Simulation summary

[r2SCAN meta-GGA] Sr2Rh2Sn [Fdd2, orthorhombic]: states at the Fermi level per eV per atom of its element (Sr 4d) = 0.33, states at the Fermi level per eV per atom of its element (Rh 4d) = 0.62, states at the Fermi level per eV per atom of its element (Sn 5s) = 0.037, states at the Fermi level per eV per atom of its element (Sn 5p) = 0.82
[r2SCAN meta-GGA] SrRhPdSi2 [I-4m2, tetragonal]: resistivity times mean free path along worst axis = 17.3 ×10⁻¹⁶ Ω m²
[r2SCAN meta-GGA] Sr2TiPt4Ga3 [P-4m2, tetragonal]: states at the Fermi level per eV per atom of its element (Sr 4d) = 0.33, states at the Fermi level per eV per atom of its element (Ti 3d) = 1.19, states at the Fermi level per eV per atom of its element (Pt 5d) = 0.18, states at the Fermi level per eV per atom of its element (Ga 4s) = 0.045, states at the Fermi level per eV per atom of its element (Ga 4p) = 0.37
[r2SCAN meta-GGA] NbV2C2 [R-3m, rhombohedral]: field gradient Vzz (Nb) = -1.22 ×10²¹ V/m², field gradient's asymmetry (Nb) = 0.00, quadrupole coupling size (Nb) = 9.48 MHz, highest NQR line (Nb) = 1.58 MHz, field gradient Vzz (V) = -1.07 ×10²¹ V/m², field gradient's asymmetry (V) = 0.00
[r2SCAN meta-GGA] polonium(IV) fluoride [I41/amd, tetragonal]: field gradient Vzz (Po) = 16.3 ×10²¹ V/m², field gradient's asymmetry (Po) = 0.00, field gradient Vzz (F) = 9.64 ×10²¹ V/m², field gradient's asymmetry (F) = 0.25
[r2SCAN meta-GGA] Ba6Pd2Ag [P-31m, trigonal]: electrons outside the atoms per formula unit = 0.03
[r2SCAN meta-GGA] VCrMn2 [P4/mmm, tetragonal] (remark: metallic, and in good metals electrons carry most of the heat): bulk over shear modulus = 1.10, longitudinal sound speed = 5.79 km/s, transverse sound speed = 3.71 km/s, mean sound speed = 4.07 km/s, Debye temperature = 505 K, minimum lattice thermal conductivity = 1.3 W/(m K)
[r²SCAN+rVV10] NaTc12Br25 [P-1, triclinic]: energy above hull = 0.0 meV/atom, cohesive energy = 3.67 eV/atom, density = 4.92 g/cm³
[r²SCAN+rVV10 shifted to the HSE06 gap] Rb3CuSe2 [R-3c]: refractive index at long wavelengths = 1.88, electronic permittivity = 3.54, refractive index at 589 nm = 1.97, birefringence at long wavelengths = 0.169, birefringence at 589 nm = 0.204, Abbe number = 14
[r²SCAN+rVV10] Sr3Pb2SnSe6 [C2/m, monoclinic]: electrons per atom (filled shells, Pb 6s) = 2.0, band centre from the valence band top (filled shells, Pb 6s) = -7.22 eV, electrons per atom (filled shells, Pb 6p) = 1.6, electrons per atom (filled shells, Sn 5s) = 1.9, band centre from the valence band top (filled shells, Sn 5s) = -5.32 eV, electrons per atom (filled shells, Sn 5p) = 1.6
[r2SCAN meta-GGA] Mg2Rh3Zn [Cmmm]: electrons per atom (filled shells, Rh 4d) = 8.8, band centre from the Fermi level (filled shells, Rh 4d) = -1.80 eV, electrons per atom (filled shells, Zn 3d) = 10, band centre from the Fermi level (filled shells, Zn 3d) = -6.60 eV
[r2SCAN meta-GGA] YbRh2SiP [I4mm, tetragonal]: interband ε2 (0.5 eV) = 67, interband ε2 (0.75 eV) = 45, interband ε2 (1 eV) = 34, interband ε2 (1.25 eV) = 27, interband ε2 (1.5 eV) = 18, interband ε2 (2 eV) = 16
[r2SCAN meta-GGA] Y2TiInN [P4/mmm, tetragonal]: interband ε2 (0.5 eV) = 20, interband ε2 (0.75 eV) = 20, interband ε2 (1 eV) = 18, interband ε2 (1.25 eV) = 20, interband ε2 (1.5 eV) = 20, interband ε2 (2 eV) = 18
[r²SCAN+rVV10] Rb2CeSc2Se6 [C2/m, monoclinic]: hole mass (along a) = 0.67 m_e, hole mass (along b) = 0.91 m_e, hole mass (normal to the ab plane) = 40 m_e
[r2SCAN meta-GGA] ThNiAl4Si2 [P4/mmm, tetragonal]: electrons per atom (filled shells, Al 3p) = 2.1, band centre from the Fermi level (filled shells, Al 3p) = -4.43 eV, electrons per atom (filled shells, Si 3p) = 2.9, band centre from the Fermi level (filled shells, Si 3p) = -3.97 eV
[r2SCAN meta-GGA] Ag2Mn2TaS6 [C2/m, monoclinic]: nearest neighbours (Ta–S) = 2.42 Å, nearest neighbours (Mn–S) = 2.45 Å, nearest neighbours (Ag–S) = 2.69 Å